Compound  Space group  Case  observed  Method  Remark  Surface energy σ [J/m2]
orthorhombic ordered Ge₀.₅SiSn₀.₅C(100) slab  Imm2, no. 44  film 9.3 angstroms in thickness  -  PET-OMat-S (machine-learned potential)  -  1.45
monoclinic Al₈KY(010) slab  C2/m, no. 12  film 8.6 angstroms in thickness  -  LDA  -  0.94
trigonal ordered Ga₀.₇₅Al₀.₂₅As₀.₇₅Sb₀.₂₅(112̄0) slab  P3m1, no. 156  film 10.3 angstroms in thickness  -  PBE  -  0.45
Ti5NbN6  C2/m  (100) surface, 9.0 Å film  -  PBE  doubtful: it includes the strain energy of another functional's geometry  2.66
hexagonal AgTi₃(0001) slab  P6₃/mmc, no. 194  film 9.6 angstroms in thickness  -  PET-OMAD-S (machine-learned potential)  -  1.78
stishovite (SiO2)  P42/mnm  (001) surface, 5.4 Å film  SiO2 (phase not stated): mean surface energy 0.287 J/m² (surface free energy in vacuo)  non-SCC DFTB (tight binding)  -  0.40
tetragonal MnSi₂(101) slab  I4/mcm, no. 140  film 5.4 angstroms in thickness  -  r2SCAN  doubtful: it includes the strain energy of another functional's geometry  1.74
monoclinic NbNiO₄(001) slab  P2/c, no. 13  film 7.5 angstroms in thickness  -  PBEsol  -  1.16
orthorhombic NiSi₂Ti(100) slab  Pmn2₁, no. 31  film 7.6 angstroms in thickness  -  vdW-DF2  doubtful: it includes the strain energy of another functional's geometry  0.95
tetragonal CuMnZn₂(110) slab  P4/mmm, no. 123  film 5.8 angstroms in thickness  -  PBE  -  1.38
ZnSnO3  C2/m  (100) surface, 12.6 Å film  -  rigid-ion Morse (force field)  -  1.03
tetragonal HfO₈Si₂Th(100) slab  I4̄m2, no. 119  film 3.4 angstroms in thickness  -  MACE-MPA-0 (machine-learned potential)  -  0.84
tetragonal O₆SnSr₂Ti(100) slab  I4/m, no. 87  film 11.2 angstroms in thickness  -  PBE  doubtful: it includes the strain energy of another functional's geometry  0.98
orthorhombic O₂Ti(001) slab  Pnma, no. 62  film 9.1 angstroms in thickness  O2Ti (rutile, P42/mnm): mean surface energy 2.2 J/m² (surface enthalpy)  LAK  doubtful: it includes the strain energy of another functional's geometry  0.90
greenockite (CdS)  -  (101̄0) surface, film 3.6 angstroms in thickness  -  PBE  -  0.24
rhombohedral ordered In₀.₅Ga₀.₅As₀.₅Sb₀.₅(112̄0) slab  R3m, no. 160  film 8.5 angstroms in thickness  -  MACE-MPA-0 (machine-learned potential)  -  0.32
rock-salt AgCl  Fm-3m  (001) surface, 8.4 Å film  -  r2SCAN  doubtful: it includes the strain energy of another functional's geometry  0.25
B2 AlPt(110) slab  -  film 13.0 angstroms in thickness  -  PBEsol  -  1.18
orthorhombic SnTe₄W(110) slab  Imma, no. 74  film 8.4 angstroms in thickness  -  PBEsol  -  0.19
monoclinic ordered In₀.₂₅Ga₀.₇₅P₀.₅As₀.₅(010) slab  Cm, no. 8  film 6.0 angstroms in thickness  -  SevenNet-l3i5 (machine-learned potential)  -  0.62
lautite (CuAsS)  Pnma  (100) surface, 5.6 Å film  -  PBEsol  -  0.49
monoclinic CdO₃Sn₂(100) slab  C2/m, no. 12  film 13.7 angstroms in thickness  -  PBE  -  0.46
cubic MnZn(110) slab  Pm3̄m, no. 221  film 8.3 angstroms in thickness  -  PBEsol  -  1.86
scheelite-type INaO₄(001) slab  -  film 5.9 angstroms in thickness  -  PBEsol  -  0.19
A7 Sb(112̄0) slab  -  film 8.8 angstroms in thickness  -  PBEsol+D3(BJ)  doubtful: it includes the strain energy of another functional's geometry  0.81
orthorhombic Ge₂NiPt(010) slab  Pmn2₁, no. 31  film 11.2 angstroms in thickness  -  PBE  -  1.47
cubic Fe(110) slab  Im3̄m, no. 229  film 13.6 angstroms in thickness  Fe (bcc, Im-3m): mean surface energy 2.1 J/m²  EAM (force field)  -  1.65
monoclinic CoGe(100) slab  -  film 5.8 angstroms in thickness  -  SevenNet-l3i5 (machine-learned potential)  -  1.58
rhombohedral S₂TlY(112̄0) slab  R3̄m, no. 166  film 5.9 angstroms in thickness  -  WC  doubtful: it includes the strain energy of another functional's geometry  0.82
AlNZr₂ MAX phase(101̄0) slab  -  film 14.1 angstroms in thickness  -  PBEsol  doubtful: it includes the strain energy of another functional's geometry  2.54
CsNiCl3-type Br₃CdCs(101̄0) slab  -  film 19.8 angstroms in thickness  -  r2SCAN  -  0.10
MnP-type MoAs  Pnma  (100) surface, 6.1 Å film  -  PBE  -  1.94